DFT results

crystal & case & theory & remark & reaction energy ΔE$_{r}$ (E$_{FS}$ − E$_{IS}$) [eV] \\
\hline
an O vacancy near the interface of amorphous SiO2 on amorphous InGaZnO4 (model 2) & 1.8 Å into the amorphous SiO2 from interface 1, total charge 0, reaction: Si-Si + NH3 → Si-NH2 + H-Si & HISS & one path at one site in one model; may include a change elsewhere in the stack; not checked against measurements & -2.54 \\
regular Al-O bond near the interface of Al2O3 on cation-terminated In0.5Ga0.5As(001) & 1.3 Å into the amorphous Al2O3 from interface 1, the upper cation-terminated (001) face of In0.5Ga0.5As against Al2O3, total charge 0, reaction: among the atoms of Al-O + H2, a step that breaks Ga-O, O-Al, O-Al and H-H and forms Ga-H, In-O and O-H & HSE06 hybrid DFT & one path at one site in one model; the start differs between HSE06 and r2SCAN; not checked against measurements & 1.23 \\
O vacancy near the interface of SiO$_{2}$ on the (0001) and (000-1) faces of 4H-SiC & 3.1 Å into the amorphous SiO2 from interface 1, the Si face, (0001), of 4H-SiC against SiO2, total charge 0, reaction: Si-Si + H2O → Si-OH + H-Si & RPBE & one path at one site in one model; not checked against measurements & -0.60 \\
an O vacancy near the interface of HfO2/SiO2 on Si0.75Ge0.25(001) strained to Si & 0.7 Å into the amorphous SiO2 from interface 1, the upper (001) face of Si0.75Ge0.25 against SiO2, total charge +1, reaction: among the atoms of Si-H-Si, a step that breaks Si-H and forms Si-Si and O-H & HISS & one path at one site in one model; the products have a lower arrangement; not checked against measurements & 0.99 \\
regular Si-O bond near the interface of SiO2 on the polar faces of GaN & 1.3 Å into the amorphous SiO2 from interface 1, the Ga face, (0001), of GaN against SiO2, total charge 0, reaction: among the atoms of Si-O + H2, a step that breaks Ga-O and H-H and forms Ga-H and O-H & r2SCAN+rVV10 & one path at one site in one model; not checked against measurements & 0.22 \\
SiO2 on Si(001) (model 2) & Si dangling bond (backed by three Si, a centre of the Pb family) near the interface, 1.2 Å into the Si from interface 2, total charge 0, reaction: Si-H + HF → Si-F + H2 & HSE06 hybrid DFT & one path at one site in one model; the products have a lower arrangement; not checked against measurements & -0.23 \\
a Si dangling bond (backed by three N) near the interface of Si3N4 on the polar faces of GaN & 5.1 Å into the amorphous Si3N4 from interface 2, the N face, (000-1), of GaN against Si3N4, total charge 0, reaction: Si-H + H′2 → Si-H′ + HH′ & r2SCAN+rVV10 & one path at one site in one model; not checked against measurements & 0.00 \\